First-principles data

## clean Ru(0001) surface, reaction [C4H9S]* + AlH3(NMe3) → H* + [C4H9S]AlH2(NMe3)* (AlH3(NMe3) = trihydrido(trimethylamine)aluminium) at a full inhibitor layer of butanethiol (bound by BuSH → C4H9S* + ½ H2; 5.7 per nm²), less one molecule per cell,, 1.57 nm² cell, gas at 10 Pa
transition-state theory on r2SCAN+rVV10 results
remark: not checked against measurements; a higher saddle may lie on the way; an upper limit; with estimated vibrations
decadic logarithm of the reaction probability per incident molecule at 250 °C: 0.0

## hydroxylated (0001) surface of hexagonal La2O3 with 10.0 OH groups per nm², reaction MoCl5 → MoCl4* + Cl* at a full inhibitor layer of aniline (bound by aniline + OH* → C6H6N* + H2O; 3.3 per nm²), less one molecule per cell,, 1.20 nm² cell, gas at 10 Pa
transition-state theory on HSE06-D3(BJ)//r2SCAN+rVV10 results
remark: not checked against measurements; a surface atom is drawn up, over an unknown barrier; from a constrained structure, not a true saddle; other bonds change too; the slab has a lower form; the surface has many forms, and lower ones may exist; with estimated vibrations
decadic logarithm of the reaction probability per incident molecule at 400 °C: 0.0

## OH-terminated amorphous HfO2 (6.7 OH nm⁻²), reaction O-[C4H12NSi]* + HfCp(OMe)3 → O-Hf(C5H5)(OMe)2* + [C4H12NSi]OMe (HfCp(OMe)3 = (cyclopentadienyl)trimethoxohafnium) at a full inhibitor layer of bis(dimethylamino)dimethylsilane (bound by SiMe2(NMe2)2 + H* → SiC4H12N* + C2H7N; 1.7 per nm²), 1.19 nm² cell, gas at 10 Pa
transition-state theory on ωB97M-V//r2SCAN+rVV10 results
remark: not checked against measurements; a higher saddle may lie on the way; no saddle was found; one patch of a glass that a learned potential made; the products lie above the transition state; with estimated vibrations
decadic logarithm of the reaction probability per incident molecule at 250 °C: -8.3

## amorphous SiO2 surface with 4.1 F atoms per nm², reaction Ru(PhEt)(Et-chd) → Ru(PhEt)* + Et-chd (Ru(PhEt)(Et-chd) = (1-ethyl-1,4-cyclohexadiene)(ethylbenzene)ruthenium), 1.45 nm² cell, gas at 10 Pa
transition-state theory on r2SCAN+rVV10 results
remark: this method missed its lab check on sticking probabilities; a higher saddle may lie on the way; a lower path may exist; a structure isn't fully relaxed; an unconfirmed saddle; an upper limit; one patch of a glass that a learned potential made; the slab has a lower form
decadic logarithm of the reaction probability per incident molecule at 250 °C: -26.5

## pristine TiN(100), reaction [C7H6O]* + Mo(CO)6 → [C7H6O]Mo(CO)5* + CO at a full inhibitor layer of benzaldehyde (bound by benzaldehyde → benzaldehyde*; 2.2 per nm²), 1.78 nm² cell, gas at 10 Pa
transition-state theory on optB88-vdW//r2SCAN+rVV10 results
remark: not checked against measurements; a higher saddle may lie on the way; its electronic state is in doubt; no saddle was found; the products lie above the transition state; with estimated vibrations
decadic logarithm of the reaction probability per incident molecule at 250 °C: -6.4

## (0001) face of 4H-SiC with a single OH on every outermost silicon, reaction Ru(PhEt)(Et-chd) → Ru(PhEt)* + Et-chd (with further changes of bonds; Ru(PhEt)(Et-chd) = (1-ethyl-1,4-cyclohexadiene)(ethylbenzene)ruthenium), 0.98 nm² cell, gas at 10 Pa
transition-state theory on HSE06-D3(BJ)//r2SCAN+rVV10 results
remark: r2SCAN+rVV10 missed its lab check on sticking probabilities; a lower path may exist; from a constrained structure, not a true saddle; on the hexagonally stacked one of this polytype's two terraces; with estimated vibrations
decadic logarithm of the reaction probability per incident molecule at 250 °C: -23.2

## Cu2O(100) with 5.6 bridging OH per nm² (a model of copper's native oxide), carrying the product of Ru(cymene)(chd) → C16H21Ru* + H* (by C-H scission, and then H2O leaves to the gas, taking the surface's OH with it), reaction Ru(cymene)(C6H7)* + H2 → Ru(C6H7)(H2)* + cymene (with the co-reactant's H-H bond parted), 1.43 nm² cell, gas at 10 Pa
transition-state theory on optB88-vdW//r2SCAN+rVV10 results
remark: not checked against measurements; a lower path may exist; from a constrained structure, not a true saddle; the precursor's own reaction is doubtful; with estimated vibrations
decadic logarithm of the reaction probability per incident molecule at 250 °C: -15.5

## a-Si3N4 with an areal density of 4.3 per nm² for NH2 and 4.3 per nm² for NH, reaction [C5H7O2]* + Ru(cymene)(chd) → [C5H7O2]Ru(cymene)* + chd (Ru(cymene)(chd) = (1,3-cyclohexadiene)(p-cymene)ruthenium) at a full inhibitor layer of acetylacetone (enol) (bound by Hacac + NH2* → C5H7O2* + NH3; 3.4 per nm²), 1.16 nm² cell, gas at 10 Pa
transition-state theory on rev-vdW-DF2//r2SCAN+rVV10 results
remark: not checked against measurements; its edge-sharing tetrahedra may be unusually reactive; no saddle was found; one patch of a glass that a learned potential made; the products lie above the transition state; the slab has a lower form; with estimated vibrations
decadic logarithm of the reaction probability per incident molecule at 250 °C: -22.2

## clean Mo(110) surface, reaction MoCl5 → MoCl4* + Cl* at a full inhibitor layer of pinacolborane (bound by HBpin → BC6H12O2* + ½ H2; 2.6 per nm²), 1.54 nm² cell, gas at 10 Pa
transition-state theory on r2SCAN+rVV10 results
remark: not checked against measurements; each molecule is taken to wait as the bound ion; from a constrained structure, not a true saddle; the top may be a constrained point on the way into the layer; with estimated vibrations
decadic logarithm of the reaction probability per incident molecule at 400 °C: 0.0

## amorphous Al2O3 with 7.2 OH per nm², reaction Ru(PhEt)(Et-chd) → Ru(PhEt)* + Et-chd (Ru(PhEt)(Et-chd) = (1-ethyl-1,4-cyclohexadiene)(ethylbenzene)ruthenium), 1.11 nm² cell, gas at 10 Pa
transition-state theory on optB88-vdW//r2SCAN+rVV10 results
remark: r2SCAN+rVV10 missed its lab check on sticking probabilities; a lower path may exist; an upper limit; from a constrained structure, not a true saddle; one patch of a glass that a learned potential made; the slab has a lower form; with estimated vibrations
decadic logarithm of the reaction probability per incident molecule at 250 °C: -17.3

## bare C54-phase TiSi2(001), reaction C5H7O2* + H2O → Hacac + OH* at a full inhibitor layer of acetylacetone (enol) (bound by Hacac → C5H7O2* + H*; 2.6 per nm²), 1.57 nm² cell, gas at 10 Pa
transition-state theory on optB88-vdW//r2SCAN+rVV10 results
remark: r2SCAN+rVV10 missed its lab check on layers' densities and losses; the slab has a lower form
decadic logarithm of the reaction probability per incident molecule at 250 °C: -12.6

## bare Si-Co-Si-terminated CoSi2(111) surface, reaction [C4H9S]* + MoCl5 → Cl* + [C4H9S]MoCl4 at a full inhibitor layer of butanethiol (bound by BuSH → C4H9S* + H*; 3.6 per nm²), 1.10 nm² cell, gas at 10 Pa
transition-state theory on r2SCAN+rVV10 results
remark: not checked against measurements; each molecule is taken to wait as the bound ion; with estimated vibrations
decadic logarithm of the reaction probability per incident molecule at 400 °C: -6.5

## clean Cu(111) surface, reaction [C3H7O]* + HfCl4 → Cl* + [C3H7O]HfCl3 at a full inhibitor layer of isopropanol (bound by iPrOH → C3H7O* + ½ H2; 3.4 per nm²), 1.48 nm² cell, gas at 10 Pa
transition-state theory on optB88-vdW//r2SCAN+rVV10 results
remark: not checked against measurements; an upper limit; with estimated vibrations
decadic logarithm of the reaction probability per incident molecule at 250 °C: 0.0

## bare Co(0001), reaction MoCl5 → MoCl4* + Cl* at a full inhibitor layer of butylphosphonic acid (bound by BuPO3H2 → PC4H10O3* + ½ H2; 5.4 per nm²), 1.47 nm² cell, gas at 10 Pa
transition-state theory on rev-vdW-DF2//r2SCAN+rVV10 results
remark: not checked against measurements; a surface atom is drawn up, over an unknown barrier; an upper limit; from a constrained structure, not a true saddle; the true top may be higher; with estimated vibrations
decadic logarithm of the reaction probability per incident molecule at 400 °C: -34.1

## hydroxylated m-ZrO2(-111) with 4.5 bridging OH/nm², reaction [C2H5O]* + MoCl5 → Cl* + [C2H5O]MoCl4 at a full inhibitor layer of ethanol (bound by EtOH + OH* → C2H5O* + H2O; 4.5 per nm²), less one molecule per cell,, 1.33 nm² cell, gas at 10 Pa
transition-state theory on optB88-vdW//r2SCAN+rVV10 results
remark: not checked against measurements; no saddle was found; the products lie above the transition state; with estimated vibrations
decadic logarithm of the reaction probability per incident molecule at 400 °C: 0.0

## NiSi(010) (bare, space group Pnma, shortest axis b), reaction [C4H9S]* + MoCl5 → Cl* + [C4H9S]MoCl4 at a full inhibitor layer of butanethiol (bound by BuSH → C4H9S* + H*; 4.4 per nm²), 1.13 nm² cell, gas at 10 Pa
transition-state theory on rev-vdW-DF2//r2SCAN+rVV10 results
remark: not checked against measurements; each molecule is taken to wait as the bound ion; from a constrained structure, not a true saddle; the products lie above the transition state; the slab has a lower form; with estimated vibrations
decadic logarithm of the reaction probability per incident molecule at 400 °C: -5.7

## amorphous MoO3 with 4.1 OH per nm² (a model of molybdenum's native oxide), carrying the product of Ru(cymene)(chd) → Ru(cymene)* + chd, reaction Ru(cymene)* + H2 → Ru(H2)* + cymene, 1.46 nm² cell, gas at 10 Pa
transition-state theory on HSE06-D3(BJ)//r2SCAN+rVV10 results
remark: not checked against measurements; a lower path may exist; from a constrained structure, not a true saddle; one patch of a glass that a learned potential made; the precursor's own reaction is doubtful; with estimated vibrations
decadic logarithm of the reaction probability per incident molecule at 250 °C: -8.4

## rutile SnO2(110), hydroxylated (terminal OH: 4.7 nm⁻², bridging OH: 4.7 nm⁻²), reaction O-H* + HfCp(NMe2)3 → O-Hf(C5H5)(NMe2)2* + HNMe2 (HfCp(NMe2)3 = (cyclopentadienyl)tris(dimethylamido)hafnium), 1.29 nm² cell, gas at 10 Pa
transition-state theory on r2SCAN+rVV10 results
remark: this method missed its lab check on sticking probabilities; an upper limit; no saddle was found; sensitive to the slab's thickness
decadic logarithm of the reaction probability per incident molecule at 250 °C: 0.0

## amorphous RuO2 film on Ru(0001) bearing 3.8 OH/nm² (model of the native oxide on Ru), reaction O-H* + Hf(NMe2)4 → O-Hf(NMe2)3* + HNMe2 (Hf(NMe2)4 = tetrakis(dimethylamido)hafnium) at a full inhibitor layer of bis(dimethylamino)dimethylsilane (bound by SiMe2(NMe2)2 + H* → SiC4H12N* + C2H7N; 1.9 per nm²), less one molecule per cell,, 1.57 nm² cell, gas at 10 Pa
transition-state theory on r2SCAN+rVV10 results
remark: not checked against measurements; from a constrained structure, not a true saddle; its electronic state is in doubt; one patch of a glass that a learned potential made; the products lie above the transition state; with estimated vibrations
decadic logarithm of the reaction probability per incident molecule at 250 °C: 0.0

## a-Si2N2O with mixed termination (1.7 NH2 + 3.4 OH + 3.4 NH per nm²), reaction N-H* + MoCl5 → N-MoCl4* + HCl, 1.18 nm² cell, gas at 10 Pa
transition-state theory on rev-vdW-DF2//r2SCAN+rVV10 results
remark: this method missed its lab check on sticking probabilities; its edge-sharing tetrahedra may be unusually reactive; one patch of a glass that a learned potential made; the slab has a lower form; with estimated vibrations
decadic logarithm of the reaction probability per incident molecule at 250 °C: -2.3

## Si(110):H with one Si–H bond per top-layer atom, reaction Si-H* + Hf(NEtMe)4 → Si-Hf(NEtMe)3* + HNEtMe (Hf(NEtMe)4 = tetrakis(ethylmethylamido)hafnium), 1.25 nm² cell, gas at 10 Pa
transition-state theory on HSE06-D3(BJ)//r2SCAN+rVV10 results
remark: r2SCAN+rVV10 missed its lab check on sticking probabilities; a higher saddle may lie on the way
decadic logarithm of the reaction probability per incident molecule at 250 °C: -5.7